First-principles data

Q: What does r2SCAN give for trigonal Cu2LaNaP2 (P-3m1, #164)?
A: The mean atomic volume is 19.1 A^3/atom.

Q: What does r2SCAN give for rhombohedral Sc2CBi (R-3m, #166)?
A: The mean atomic volume is 18.9 A^3/atom.